Computed values

[DFT-PBEsol] paraelectric cesium dihydrogen phosphate, -3% uniaxial strain along [001]: energy relative to the unstrained cell = 1.234 meV/atom, uniaxial stress, positive in tension = -0.966 GPa
[PET-MAD-S 1.6+D3(BJ) (machine-learned potential)] Mo2SSe2Te in P3m1, No. 156, +1.5% biaxial strain in the (0001) plane, other dimensions held: energy relative to the unstrained cell = 5.009 meV/atom, mean in-plane stress, positive in tension = 2.599 GPa
[PBE0@PBE] ordered Ga0.5Al0.5As in P3m1, No. 156, at 0.5 GPa: calculated smallest direct gap = 2.248 eV
[DFT (LDA)] HfZrN2O in Cm, No. 8, +4.5% biaxial strain in the (010) plane: hole mass (harmonic mean over directions) = 1.175 m_e
[DFT-r2SCAN] InBPSb in R3m, No. 160, at 6 GPa: lowest optical phonon at the zone centre (negative if imaginary) = 63.04 cm⁻¹
[LAK] ruthenium dioxide in I4_1/amd, No. 141: density of states at the Fermi level = 0.464 states/eV per atom
[DFT (LDA)] LiNiAl2 in Fm-3m, No. 225, at 4 GPa: calculated band gap = 0.00 eV
[DFT-PBEsol] TiWCo2 in P4/mmm, on the lattice of TiWRu2: magnetic moment = 0.25 μB per atom
[PBE+U] Cs6VSiF14 in Cmmm, No. 65: lattice constant a = 12.12 Å, lattice constant b = 12.14 Å, lattice constant c = 6.267 Å
[DFT-PBE] ZnLa4HgSe8 in I-4, No. 82, -1% biaxial strain in the (001) plane: electron effective mass = 0.36 electron masses
[DFT-r2SCAN] Hf4ZrNbN6 in P3m1, No. 156: density of states within about 0.4 eV of the Fermi level = 0.306 states/eV per atom
[DFT-PBE] ordered Sn0.5Ge0.5O2 in Cmmm, No. 65, -0.8% uniaxial strain along [100]: calculated smallest direct gap = 0.677 eV
[DFT-PBEsol] CrMoCN in P3m1, No. 156, -1% biaxial strain in the (0001) plane: calculated band gap = 0.00 eV
[SevenNet-0+D3(BJ) (machine-learned potential)] Cu2InAlO4 in P-3m1, No. 164: elastic constant C44 = 13.74 GPa
[DFT-PBE] KLaMoO4 in I4mm, No. 107: magnetic moment = 0.21 μB per atom
[DFT-PBEsol] AlInO3 in R3c, No. 161, +1.6% biaxial strain in the (0001) plane: volume = 10.4 Å³ per atom